Computed values

In2ZnGeN4 (space group #121), Cd interstitial defect
functional: r2SCAN
remark: with one Zn atom pushed out of its site, may include the filling of a band, with the framework broken
binding energy Eb of one inserted Cd atom: -4.06 eV

Na2GeO3 (space group #36)
functional: HSE06
calculated Eg^dir: 5.19 eV
calculated Eg^SOC: 4.97 eV

(301)-oriented Co8Mn surface (space group #139)
functional: RPBE
RPBE ΔE_ads(*H): -0.47 eV
RPBE ΔE_ads(*Cl): -1.21 eV
hydrogen adsorption energy minus chlorine adsorption energy calculated with the RPBE functional: 0.75 eV

CdAg2SiTe3S (space group #8)
functional: derived from HSE06, and from the study of doping limits (r2SCAN, against HSE06's band edges)
Fermi energy range ΔEF between the two doping limits: 0.45 eV

NaInS2 (space group R-3m)
functional: r2SCAN
r2SCAN high-frequency relative permittivity: 5.36

(12-32)-oriented ScLaO3 surface (space group #167)
functional: r2SCAN
surface energy: 1.38 J m-2

GaAg4Mg3 (space group #166)
functional: r2SCAN
shear modulus μ: 27 GPa
Young's modulus: 72 GPa

(0001)-oriented ZrY3O6 surface (space group #148)
functional: r2SCAN+rVV10
remark: about 0.4 eV less on a face of like energy; the crystal distorts in a learned potential
depth of the conduction band minimum below the vacuum level in semilocal DFT: 3.06 eV
ionization potential (semilocal DFT): 3.22 eV

Ag2HgSnTe3S (space group P1)
functional: r2SCAN+rVV10
mass per unit volume: 6.47 g/cm^3
formation energy with respect to competing phases: 42 meV/atom
cohesive energy per atom: 2.81 eV/atom

Rb2V3O8 (space group P4bm)
functional: r2SCAN+rVV10
volume: 16.5 Å³ per atom

AlCuOTe (space group #129)
functional: r2SCAN
volume: 15.8 Å³ per atom

DyTaC2 (space group R-3m)
functional: r2SCAN
mass per unit volume: 11.64 g/cm^3
formation energy with respect to competing phases: -53 meV/atom
density of states at the Fermi level: 0.15 per eV per atom